Calculated properties

Crystal; Case; Theory; Remark; Result
amorphous InGaZnO4 of low density (5.53 g/cm³); "O atom (bonded to 1 In, 1 Ga and 1 Zn; 2.84 Å from the defect) at an O vacancy (charge 0; the missing O was bonded to 3 In and 1 Ga; nearest metals In at 1.5 Å, Ga at 1.8 Å, In at 2.6 Å, In at 2.7 Å and Ga at 3.2 Å)"; LAK on r2SCAN geometries; "such values missed their lab check; a learned potential made the glass; includes a lasting rearrangement of the glass"; C_Q (e²qQ/h) of ¹⁷O 4.42 MHz
amorphous 4:2:3 indium-gallium-zinc oxide; "O atom (bonded to 2 In and 1 Ga; 2.24 Å from the defect) at interstitial H (charge -1; as H on metal; nearest metals In at 1.8 Å, In at 2.0 Å, Ga at 2.1 Å, In at 2.6 Å and In at 3.5 Å)"; r²SCAN; "such values missed their lab check; a learned potential made the glass; usually not the lowest form at this charge"; "C_Q (e²qQ/h) of ¹⁷O 5.86 MHz; EFG asymmetry parameter η 0.20"
amorphous In-Ga-Zn oxide (In:Ga:Zn = 2:1:1); O atom (bonded to 2 In and 1 Ga at 1.87 to 2.17 Å) (the lower in coupling of 2 such), defect-free, quenched sample 7; LAK on r2SCAN geometries; "such values missed their lab check; a learned potential made the glass"; C_Q (e²qQ/h) of ¹⁷O 3.77 MHz
amorphous 1:1:2 indium-gallium-zinc oxide; "O atom (bonded to 1 In and 2 Zn; 2.15 Å from the defect) at an O vacancy (charge +2; the missing O was bonded to 2 In and 2 Zn; nearest metals In at 2.0 Å, Zn at 2.4 Å, In at 2.5 Å, Zn at 3.2 Å and Zn at 3.3 Å)"; HSE06 on r2SCAN geometries; "such values missed their lab check; a learned potential made the glass; includes a lasting rearrangement of the glass"; C_Q (e²qQ/h) of ¹⁷O -3.68 MHz
gallium zinc oxide (amorphous, 5 Ga per 1 Zn); "O atom (bonded to 2 Ga and 2 Zn; 2.83 Å from the defect) at an O vacancy holding one H (charge +1; as H on metal; the missing O was bonded to 3 Ga; nearest metals Ga at 2.0 Å, Ga at 2.4 Å, Ga at 2.5 Å, Ga at 3.1 Å and Zn at 3.5 Å)"; LAK on r2SCAN geometries; "such values missed their lab check; a learned potential made the glass"; C_Q (e²qQ/h) of ¹⁷O -3.26 MHz